DFT results

Formula & Symmetry & Case & Method & Remark & Result \\
\hline
orthorhombic NdMn6Ge6 & Amm2 & - & DFT (r2SCAN) & 4f moments left out & net magnetic moment 0.0 μB per atom \\
Pb3ZrTi2O9 & Pmm2 & neutral O vacancy, O-rich & r2SCAN+U & - & formation energy 5.2 eV \\
Hf12Sn3IrO32 & C2 & - & DFT (r2SCAN) & - & formation energy -3.2 eV per atom \\
(110)-oriented stannite-type CuZn2InSe4 surface & - & - & r2SCAN+rVV10 & - & surface energy 0.6 J/m² \\